## conversion of adsorbed H₂O and adsorbed bromine into adsorbed HBr and adsorbed OH on Mo(321)
harmonic transition-state theory on rev-vdW-DF2 results
remark: this method missed its lab check on barriers
lg(kf/s⁻¹) at 200 °C, site-normalised, unit coverages: 1.1
lg(kf/s⁻¹) at 300 °C, site-normalised, unit coverages: 2.9
lg(kf/s⁻¹) at 400 °C, site-normalised, unit coverages: 4.3
common logarithm of the rate constant of the back reaction in s⁻¹ per site, at 300 °C and unit coverages: 11.0

## Al/Ni-terminated NiAl(110): AlH(N(CH₃)₂)* -> AlH* + N(CH₃)₂*
harmonic transition-state theory on r²SCAN+rVV10//rev-vdW-DF2 results
remark: the same calculation in rev-vdW-DF2 missed its lab check on barriers
log₁₀ of the forward rate constant kf (s⁻¹) at 200 °C: 2.1
log₁₀ of the forward rate constant kf (s⁻¹) at 300 °C: 3.9
log₁₀ of the forward rate constant kf (s⁻¹) at 400 °C: 5.2
common logarithm of the rate constant of the back reaction in s⁻¹ per site, at 300 °C and unit coverages: 10.7

## the reaction Ti(N(CH3)2)3(Cp)* + H* → Ti(N(CH3)2)3* + CpH* on Al-terminated Al3Ti(110)
harmonic transition-state theory on RPBE//rev-vdW-DF2 results
remark: only an estimate, as no saddle converged
lg(kf/s⁻¹) at 200 °C, site-normalised, unit coverages: -8.8
lg(kf/s⁻¹) at 300 °C, site-normalised, unit coverages: -5.0
lg(kf/s⁻¹) at 400 °C, site-normalised, unit coverages: -2.4
common logarithm of the rate constant of the back reaction in s⁻¹ per site, at 300 °C and unit coverages: -9.9

## reaction Ru(Cp)* + H* → Ru* + CpH* on Ru(0001)
harmonic transition-state theory on rev-vdW-DF2 results
remark: this method missed its lab check on barriers; the saddle is only one stage's, and another may be higher; DFT didn't follow the whole path
lg(kf/s⁻¹) at 200 °C, site-normalised, unit coverages: -6.1
lg(kf/s⁻¹) at 300 °C, site-normalised, unit coverages: -3.0
lg(kf/s⁻¹) at 400 °C, site-normalised, unit coverages: -0.9
common logarithm of the rate constant of the back reaction in s⁻¹ per site, at 300 °C and unit coverages: 4.3

## reaction Al(MeCp)I2* → AlI2* + (MeCp)* on Al/Sc-terminated Al3Sc(111)
harmonic transition-state theory on optB88-vdW//rev-vdW-DF2 results
remark: the same calculation in rev-vdW-DF2 missed its lab check on barriers
log₁₀ of the forward rate constant kf (s⁻¹) at 200 °C: 10.3
log₁₀ of the forward rate constant kf (s⁻¹) at 300 °C: 10.6
log₁₀ of the forward rate constant kf (s⁻¹) at 400 °C: 10.9
common logarithm of the rate constant of the back reaction in s⁻¹ per site, at 300 °C and unit coverages: 8.3
common logarithm of the reaction probability per molecule striking the surface from the gas at 300 °C: 0.0

## C–H bond cleavage in EtCpH* to give (EtCp)* and H* over Rh(211), EtCpH: 1-ethylcyclopentadiene
harmonic transition-state theory on rev-vdW-DF2 results
remark: this method missed its lab check on barriers
log₁₀ of the forward rate constant kf (s⁻¹) at 200 °C: 8.4
log₁₀ of the forward rate constant kf (s⁻¹) at 300 °C: 9.2
log₁₀ of the forward rate constant kf (s⁻¹) at 400 °C: 9.8
common logarithm of the rate constant of the back reaction in s⁻¹ per site, at 300 °C and unit coverages: 5.2
common logarithm of the reaction probability per molecule striking the surface from the gas at 300 °C: 0.0

## reaction cyclo[CH(SiCl2)CHCHCHCH]* → (Cp)* + SiCl2* on Ni/Si-terminated NiSi(010) (axes b < a < c)
harmonic transition-state theory on optB88-vdW//rev-vdW-DF2 results
remark: the same calculation in rev-vdW-DF2 missed its lab check on barriers
log₁₀ of the forward rate constant kf (s⁻¹) at 200 °C: 2.3
log₁₀ of the forward rate constant kf (s⁻¹) at 300 °C: 4.2
log₁₀ of the forward rate constant kf (s⁻¹) at 400 °C: 5.5
common logarithm of the rate constant of the back reaction in s⁻¹ per site, at 300 °C and unit coverages: 3.1

## the reaction SiCl2I* → SiCl2* + I* on Mo/Si-terminated tetragonal MoSi2(110)
harmonic transition-state theory on optB88-vdW//rev-vdW-DF2 results
remark: the same calculation in rev-vdW-DF2 missed its lab check on barriers
log₁₀ of the forward rate constant kf (s⁻¹) at 200 °C: 12.5
log₁₀ of the forward rate constant kf (s⁻¹) at 300 °C: 12.5
log₁₀ of the forward rate constant kf (s⁻¹) at 400 °C: 12.5
common logarithm of the rate constant of the back reaction in s⁻¹ per site, at 300 °C and unit coverages: 12.8

## SiH₃N(CH₃)₂* → N(CH₃)₂* + SiH₃* on the Si-terminated ZrSi₂(021) surface (c < a < b)
harmonic transition-state theory on optB88-vdW//rev-vdW-DF2 results
remark: the same calculation in rev-vdW-DF2 missed its lab check on barriers; the path may rise further; only an estimate, as no saddle converged
log₁₀ of the forward rate constant kf (s⁻¹) at 200 °C: 11.1
log₁₀ of the forward rate constant kf (s⁻¹) at 300 °C: 11.5
log₁₀ of the forward rate constant kf (s⁻¹) at 400 °C: 11.7
common logarithm of the rate constant of the back reaction in s⁻¹ per site, at 300 °C and unit coverages: 0.3
common logarithm of the reaction probability per molecule striking the surface from the gas at 300 °C: 0.0

## decomposition of surface-bound CH₃NH₂ to surface-bound CH₃ and NH₂ on silicon-terminated NiSi₂(111)
harmonic transition-state theory on rev-vdW-DF2 results
remark: this method missed its lab check on barriers
log₁₀ of the forward rate constant kf (s⁻¹) at 200 °C: -4.8
log₁₀ of the forward rate constant kf (s⁻¹) at 300 °C: -1.7
log₁₀ of the forward rate constant kf (s⁻¹) at 400 °C: 0.5
common logarithm of the rate constant of the back reaction in s⁻¹ per site, at 300 °C and unit coverages: -12.1
common logarithm of the reaction probability per molecule striking the surface from the gas at 300 °C: -9.5

## the reaction SiF3I* → SiF3* + I* on Si-terminated CoSi2(111)
harmonic transition-state theory on r²SCAN+rVV10//rev-vdW-DF2 results
remark: the same calculation in rev-vdW-DF2 missed its lab check on barriers
log₁₀ of the forward rate constant kf (s⁻¹) at 200 °C: 8.8
log₁₀ of the forward rate constant kf (s⁻¹) at 300 °C: 9.5
log₁₀ of the forward rate constant kf (s⁻¹) at 400 °C: 9.9
common logarithm of the rate constant of the back reaction in s⁻¹ per site, at 300 °C and unit coverages: -4.4
common logarithm of the reaction probability per molecule striking the surface from the gas at 300 °C: -4.0

## Langmuir–Hinshelwood step cyclo[CCCH₂CH₂CCH(O)CH₂CH₂](a) + O(a) → cyclo[CCCH₂CH₂CH(O)CCHCH₂](a) + OH(a) over Ir(211)
harmonic transition-state theory on rev-vdW-DF2 results
remark: this method missed its lab check on barriers
lg(kf/s⁻¹) at 200 °C, site-normalised, unit coverages: -3.5
lg(kf/s⁻¹) at 300 °C, site-normalised, unit coverages: -0.6
lg(kf/s⁻¹) at 400 °C, site-normalised, unit coverages: 1.4
common logarithm of the rate constant of the back reaction in s⁻¹ per site, at 300 °C and unit coverages: -3.5

## θ-CuAl₂(001), Al-terminated: cyclo[CCH₂CH₂CHCHCHCH₂CH]* → cyclo[CCH₂CHCHCHCHCH₂CH]* + H*
harmonic transition-state theory on RPBE//rev-vdW-DF2 results
log₁₀ of the forward rate constant kf (s⁻¹) at 200 °C: 0.8
log₁₀ of the forward rate constant kf (s⁻¹) at 300 °C: 3.0
log₁₀ of the forward rate constant kf (s⁻¹) at 400 °C: 4.5
common logarithm of the rate constant of the back reaction in s⁻¹ per site, at 300 °C and unit coverages: 4.2

## decomposition of adsorbed cyclo[C(CHCH₃)CHCHCHCH] to adsorbed cyclo[C(CHCH₂)CHCHCHCH] and adsorbed H on Si-terminated IrSi(011) (cell axes b < a < c)
harmonic transition-state theory on optB88-vdW//rev-vdW-DF2 results
remark: the same calculation in rev-vdW-DF2 missed its lab check on barriers
log₁₀ of the forward rate constant kf (s⁻¹) at 200 °C: 1.1
log₁₀ of the forward rate constant kf (s⁻¹) at 300 °C: 3.2
log₁₀ of the forward rate constant kf (s⁻¹) at 400 °C: 4.6
common logarithm of the rate constant of the back reaction in s⁻¹ per site, at 300 °C and unit coverages: 6.3
common logarithm of the reaction probability per molecule striking the surface from the gas at 300 °C: 0.0

## decomposition of surface-bound Ru(PF₃)₄ to surface-bound Ru(PF₃)₃ and PF₃ on aluminum-terminated RuAl(100)
harmonic transition-state theory on optB88-vdW//rev-vdW-DF2 results
remark: the same calculation in rev-vdW-DF2 missed its lab check on barriers
log₁₀ of the forward rate constant kf (s⁻¹) at 200 °C: 2.6
log₁₀ of the forward rate constant kf (s⁻¹) at 300 °C: 4.5
log₁₀ of the forward rate constant kf (s⁻¹) at 400 °C: 5.8

## surface reaction iPr-amd(ads) + NH₃(ads) → HiPr-amd(ads) + NH₂(ads) on Co(0001), HiPr-amd: N,N'-diisopropylacetamidine, iPr-amd: N,N'-diisopropylacetamidinate
harmonic transition-state theory on optB88-vdW//rev-vdW-DF2 results
remark: the same calculation in rev-vdW-DF2 missed its lab check on barriers
lg(kf/s⁻¹) at 200 °C, site-normalised, unit coverages: 1.9
lg(kf/s⁻¹) at 300 °C, site-normalised, unit coverages: 3.6
lg(kf/s⁻¹) at 400 °C, site-normalised, unit coverages: 4.8
common logarithm of the rate constant of the back reaction in s⁻¹ per site, at 300 °C and unit coverages: 8.0

## the reaction cyclo[C(CH2CH3)(SiI2)CHCHCHCH]* → cyclo[C(CH2CH3)(SiI)CHCHCHCH]* + I* on Ni-terminated δ-Ni2Si(100) (axes b < a < c)
harmonic transition-state theory on r²SCAN+rVV10//rev-vdW-DF2 results
remark: the same calculation in rev-vdW-DF2 missed its lab check on barriers
log₁₀ of the forward rate constant kf (s⁻¹) at 200 °C: 10.0
log₁₀ of the forward rate constant kf (s⁻¹) at 300 °C: 10.4
log₁₀ of the forward rate constant kf (s⁻¹) at 400 °C: 10.7
common logarithm of the rate constant of the back reaction in s⁻¹ per site, at 300 °C and unit coverages: 3.8

## CH₃C(CH₂)N(ads) → CH₃C(CH)N(ads) + H(ads) on Si-terminated Mo₃Si(110)
harmonic transition-state theory on optB88-vdW//rev-vdW-DF2 results
remark: the same calculation in rev-vdW-DF2 missed its lab check on barriers
log₁₀ of the forward rate constant kf (s⁻¹) at 200 °C: 3.7
log₁₀ of the forward rate constant kf (s⁻¹) at 300 °C: 5.3
log₁₀ of the forward rate constant kf (s⁻¹) at 400 °C: 6.5
common logarithm of the rate constant of the back reaction in s⁻¹ per site, at 300 °C and unit coverages: 6.2

## Rh(C₂H₅)F* → Rh(C₂H₅)* + F* on Al/Rh-terminated RhAl(110)
harmonic transition-state theory on rev-vdW-DF2 results
remark: this method missed its lab check on barriers
log₁₀ of the forward rate constant kf (s⁻¹) at 200 °C: 11.1
log₁₀ of the forward rate constant kf (s⁻¹) at 300 °C: 11.3
log₁₀ of the forward rate constant kf (s⁻¹) at 400 °C: 11.5
common logarithm of the rate constant of the back reaction in s⁻¹ per site, at 300 °C and unit coverages: 7.7

## the reaction NH3* → NH2* + H* on Si-terminated C49-TiSi2(021) (axes a < c < b)
harmonic transition-state theory on r²SCAN+rVV10//rev-vdW-DF2 results
remark: the same calculation in rev-vdW-DF2 missed its lab check on barriers
log₁₀ of the forward rate constant kf (s⁻¹) at 200 °C: 8.6
log₁₀ of the forward rate constant kf (s⁻¹) at 300 °C: 9.3
log₁₀ of the forward rate constant kf (s⁻¹) at 400 °C: 9.8
common logarithm of the rate constant of the back reaction in s⁻¹ per site, at 300 °C and unit coverages: -2.1
common logarithm of the reaction probability per molecule striking the surface from the gas at 300 °C: -0.5

## CHNH* dissociation to CNH* + H* on Si-terminated PtSi(011) (cell axes ordered b < a < c)
harmonic transition-state theory on rev-vdW-DF2 results
remark: this method missed its lab check on barriers
log₁₀ of the forward rate constant kf (s⁻¹) at 200 °C: 0.2
log₁₀ of the forward rate constant kf (s⁻¹) at 300 °C: 2.7
log₁₀ of the forward rate constant kf (s⁻¹) at 400 °C: 4.5
common logarithm of the rate constant of the back reaction in s⁻¹ per site, at 300 °C and unit coverages: 5.4

## Ti(C₆H₆)* + C₆H₆* formation from Ti(C₆H₆)₂* on the (210) plane of TiSi with a terminating Si layer (unit cell edges b < c < a)
harmonic transition-state theory on RPBE//rev-vdW-DF2 results
remark: DFT didn't follow the whole path
log₁₀ of the forward rate constant kf (s⁻¹) at 200 °C: 1.1
log₁₀ of the forward rate constant kf (s⁻¹) at 300 °C: 3.1
log₁₀ of the forward rate constant kf (s⁻¹) at 400 °C: 4.4
common logarithm of the rate constant of the back reaction in s⁻¹ per site, at 300 °C and unit coverages: -1.6
common logarithm of the reaction probability per molecule striking the surface from the gas at 300 °C: -14.9

## the reaction WOF4* → WOF3* + F* on W(110)
harmonic transition-state theory on rev-vdW-DF2 results
remark: this method missed its lab check on barriers
log₁₀ of the forward rate constant kf (s⁻¹) at 200 °C: 11.4
log₁₀ of the forward rate constant kf (s⁻¹) at 300 °C: 11.7
log₁₀ of the forward rate constant kf (s⁻¹) at 400 °C: 11.9
common logarithm of the rate constant of the back reaction in s⁻¹ per site, at 300 °C and unit coverages: 4.7
common logarithm of the reaction probability per molecule striking the surface from the gas at 300 °C: 0.0

## SiFCH₃(ads) → CH₃(ads) + SiF(ads) on RhSi(011) with Si termination, MnP structure type, axes b < a < c
harmonic transition-state theory on rev-vdW-DF2 results
remark: this method missed its lab check on barriers
log₁₀ of the forward rate constant kf (s⁻¹) at 200 °C: 3.7
log₁₀ of the forward rate constant kf (s⁻¹) at 300 °C: 5.3
log₁₀ of the forward rate constant kf (s⁻¹) at 400 °C: 6.5
common logarithm of the rate constant of the back reaction in s⁻¹ per site, at 300 °C and unit coverages: 5.8

## Mo(HBr)N* → MoN* + HBr* on the Mo/N-terminated β-Mo₂N(001) surface
harmonic transition-state theory on r²SCAN+rVV10//rev-vdW-DF2 results
remark: the same calculation in rev-vdW-DF2 missed its lab check on barriers
log₁₀ of the forward rate constant kf (s⁻¹) at 200 °C: 9.7
log₁₀ of the forward rate constant kf (s⁻¹) at 300 °C: 10.1
log₁₀ of the forward rate constant kf (s⁻¹) at 400 °C: 10.5
common logarithm of the rate constant of the back reaction in s⁻¹ per site, at 300 °C and unit coverages: 12.4

## formation of Al(CH₃CH(CH₂)CH₃)3Br* and TiBr₃* from Al(CH₃CH(CH₂)CH₃)3* and TiBr₄* on the Al termination of γ-TiAl(110)
harmonic transition-state theory on r²SCAN+rVV10//rev-vdW-DF2 results
remark: the same calculation in rev-vdW-DF2 missed its lab check on barriers; the energy of spin polarization is rev-vdW-DF2's; the saddle is only one stage's, and another may be higher; DFT didn't follow the whole path; the slab's lower magnetic state isn't used
lg(kf/s⁻¹) at 200 °C, site-normalised, unit coverages: 5.8
lg(kf/s⁻¹) at 300 °C, site-normalised, unit coverages: 7.3
lg(kf/s⁻¹) at 400 °C, site-normalised, unit coverages: 8.3
common logarithm of the rate constant of the back reaction in s⁻¹ per site, at 300 °C and unit coverages: 8.4

## surface reaction CH₃NH_ads → CH₃_ads + NH_ads at the Al/Co-terminated (110) surface of CoAl
harmonic transition-state theory on rev-vdW-DF2 results
remark: this method missed its lab check on barriers
log₁₀ of the forward rate constant kf (s⁻¹) at 200 °C: 0.3
log₁₀ of the forward rate constant kf (s⁻¹) at 300 °C: 2.6
log₁₀ of the forward rate constant kf (s⁻¹) at 400 °C: 4.2
common logarithm of the rate constant of the back reaction in s⁻¹ per site, at 300 °C and unit coverages: -4.1

## the reaction Ti(N(CH3)2)3Cp(NH)* + H* → Ti(N(CH3)2)2Cp(NH)* + HN(CH3)2* on N/Ti-terminated TiN(100)
harmonic transition-state theory on RPBE//rev-vdW-DF2 results
remark: a lower path, on which other bonds change too, may exist
lg(kf/s⁻¹) at 200 °C, site-normalised, unit coverages: 5.7
lg(kf/s⁻¹) at 300 °C, site-normalised, unit coverages: 6.9
lg(kf/s⁻¹) at 400 °C, site-normalised, unit coverages: 7.7
common logarithm of the rate constant of the back reaction in s⁻¹ per site, at 300 °C and unit coverages: -9.5

## Al(CH₃)₃* → Al(CH₃)₂* + CH₃* on Ni(111)
harmonic transition-state theory on optB88-vdW//rev-vdW-DF2 results
remark: the same calculation in rev-vdW-DF2 missed its lab check on barriers; it probably has a faster way to split; no saddle, as the path falls straight to the products
log₁₀ of the forward rate constant kf (s⁻¹) at 200 °C: 12.5
log₁₀ of the forward rate constant kf (s⁻¹) at 300 °C: 12.4
log₁₀ of the forward rate constant kf (s⁻¹) at 400 °C: 12.4
common logarithm of the rate constant of the back reaction in s⁻¹ per site, at 300 °C and unit coverages: 9.2
common logarithm of the reaction probability per molecule striking the surface from the gas at 300 °C: 0.0

## splitting of cyclo[CH₂CH₂CHCHCH] into cyclopentadiene and atomic hydrogen on copper (111) (all species adsorbed)
harmonic transition-state theory on r²SCAN+rVV10//rev-vdW-DF2 results
remark: the same calculation in rev-vdW-DF2 missed its lab check on barriers
log₁₀ of the forward rate constant kf (s⁻¹) at 200 °C: 8.2
log₁₀ of the forward rate constant kf (s⁻¹) at 300 °C: 9.1
log₁₀ of the forward rate constant kf (s⁻¹) at 400 °C: 9.8
common logarithm of the rate constant of the back reaction in s⁻¹ per site, at 300 °C and unit coverages: 7.8